DFT results

We ran PBEsol on HSE06 geometries on Nb on Hf's site next to interstitial H in monoclinic HfO2 in P21/c (charge -1, spin 1/2, about C1 symmetry) and found that its total net spin on hydrogen atoms is 0.00 electrons, its total net spin on hafnium atoms is 0.08 electrons, its total net spin on niobium atoms is 0.70 electrons and its total net spin on oxygen atoms is 0.22 electrons.